Computed values

Compound; Space group; System; Theory; Remark; Result
W₅Ta₄Ti; P4/mmm, No. 123; -; r²SCAN+SOC; doubtful: it includes the strain energy of another functional's geometry; formation energy -0.04 eV atom⁻¹
CdZn7S6Se2; P3m1; neutral Li interstitial, 48-atom cell; HSE06; -; "calculated maximum gap around the Fermi energy 2.399 eV; calculated gap between the highest occupied and lowest unoccupied levels 0.000 eV"
VTaGe; Imma, No. 74; -; HSE06; -; calculated band-gap energy 0.00 eV
MnTi₂S₆; C2/m, No. 12; -; LDA; -; magnetic moment 0.32 Bohr magnetons per atom
CoRuScP₂; I-4m2, No. 119; (100) surface, t_film = 5.7 Å; MS0; doubtful: it includes the strain energy of another functional's geometry; E_surf 2.01 J m-2
Mg₃Te₂Se; Immm, No. 71; -; PET-OMat-S (machine-learned potential); -; V/N 24.7 A^3/atom
Al₂CaTe₄; P4/nbm, No. 125; (100) surface, t_film = 4.0 Å; r²SCAN; -; conduction band minimum below the vacuum level 3.29 eV
ordered BaIn₃.₅Al₀.₅; P-4m2, No. 115; -; SOGGA11; -; density of states within about 0.4 eV of the Fermi energy 0.291 states/eV per atom
Cs₃ClBr₂; P-3m1, No. 164; (10-10) surface, t_film = 17.4 Å; HISS; -; calculated minimum direct energy gap 5.041 eV
MoTiZr₃C₅; Cm, No. 8; neutral boron interstitial, supercell size: 30 atoms; HSE06; -; density of states within about 0.4 eV of the Fermi energy 0.188 states/eV per atom
Y2ZrIr3; P63/mmc; -; HSEsol; -; density of states within about 0.4 eV of the Fermi energy 0.460 states/eV per atom
FeCa₃N₃; Cmcm, No. 63; (001) surface, t_film = 9.9 Å; PET-OMat-S (machine-learned potential); -; E_surf 0.69 J m-2